First-principles data

RhSbS3, Ni substituting for Rh in a sheet, 1 in 8 / DFT-HSE06 (remark: doubtful: it includes the strain energy of another functional's geometry) / ΔE_sub: 0.27 eV
Zr2Si2TeSe in P4mm / r²SCAN+rVV10 / near-Fermi-level density of states (DOS, window half-width ≈ 0.4 eV): 0.157 states/eV per atom
ordered Mg0.25Cd0.75O in No. 65, neutral magnesium vacancy, 32 atoms per supercell, pure elements as reference / DFT-r2SCAN / E_form: 7.26 eV
La2Mn2CGe2 in No. 12, (010) face, film 8.2 angstroms in thickness / DFT-HSE06 / calculated band-gap energy: 0.00 eV
intermetallic Hf5ZrRu6 in No. 65 / DFT-r2SCAN / heat of formation: -0.84 eV per atom
LiAgSb2O4 in No. 6 / DFT-r2SCAN / mean atomic volume: 15.7 Å^3/atom
Hf5S5Se3Te2 in Cm / HSE06+D3 / mean atomic volume: 25.3 Å^3/atom
intermetallic FeCo2Ni4 in No. 8 / DFT-r2SCAN / near-Fermi-level density of states (DOS, window half-width ≈ 0.4 eV): 0.942 states/eV per atom / spin polarization around the Fermi energy: -70.63 % / largest atomic spin magnetic moment: 2.868 μ_B
MgSeO4 in Pnma, Br substituting for O (site 3 of 3), 1 in 32 / DFT (LDA) (remark: doubtful) / calculated largest eigenvalue gap in the neighborhood of the Fermi level: 1.162 eV
In5P3As2 in C2, (100) surface, 4.7 Å film / DFT-r2SCAN / work function Φ: 4.35 eV
titanium niobium nitride (Ti3NbN) in No. 221, neutral nitrogen vacancy, 35 atoms per supercell, pure elements as reference / DFT-r2SCAN / E_form: 4.50 eV
Sc4GeO8 in No. 12, (110) face, film 8.9 angstroms in thickness / DFT-HSE06 / calculated min. direct gap: 5.037 eV
scandium manganese germanide (ScMnGe) in No. 189 / DFT-HSE06 / net spin moment: 1.19 Bohr magnetons per atom
intermetallic Ta2WMo2 in No. 42 / MS0 (remark: doubtful: it includes the strain energy of another functional's geometry) / heat of formation: -0.09 eV per atom
intermetallic MgLa2Au3Ga4 in No. 115, neutral gallium vacancy (site 2 of 3), 30 atoms per supercell, pure elements as reference / SOGGA (remark: doubtful: it includes the strain energy of another functional's geometry) / E_form: 1.88 eV
Cu2GeS3 in No. 43, (010) face, film 11.2 angstroms in thickness / DFT-r2SCAN / CBM depth below vacuum: 4.42 eV
lanthanum yttrium arsenide (LaY5As6) in No. 12, (010) face, film 6.2 angstroms in thickness / DFT-r2SCAN / calculated band-gap energy: 0.00 eV
barium lanthanum cobalt oxide (Ba2La2Co4O11) in No. 47, neutral barium vacancy, 38 atoms per supercell, pure elements as reference / DFT-HSE06 (remark: doubtful: it includes the strain energy of another functional's geometry) / E_form: 7.34 eV
intermetallic Mg8AuAl2 in No. 71, neutral interstitial hydrogen atom, 44 atoms per supercell, pure elements as reference / r²SCAN+SOC (remark: doubtful: it includes the strain energy of another functional's geometry) / E_form: 0.06 eV
potassium scandium sulfide (KScS2) in No. 166, (11-20) face, film 9.5 angstroms in thickness / DFT-PBEsol / CBM depth below vacuum: 2.88 eV
Hf2TiSiC4 in P3m1 / optB88-vdW / direction-averaged hole mass m_h (harmonic mean): 3.138 m_0
HfMo3S4Te2Se2 in No. 8 / DFT-r2SCAN / mean interatomic distance between hafnium and its 6 nearest neighbouring atoms: 2.623 Å / mean interatomic distance between molybdenum and its 6 nearest neighbouring atoms: 2.551 Å
rubidium nickel oxide (Rb3NiO2), thin film exposing the (100) face, approx. thickness 9 Å, Na instead of the outermost Rb / DFT-r2SCAN / net spin moment: 0.17 Bohr magnetons per atom
Hf2Ti2Al3 in Cmmm, neutral Al-on-Hf antisite, 28-atom cell / HSE12s / near-Fermi-level density of states (DOS, window half-width ≈ 0.4 eV): 0.481 states/eV per atom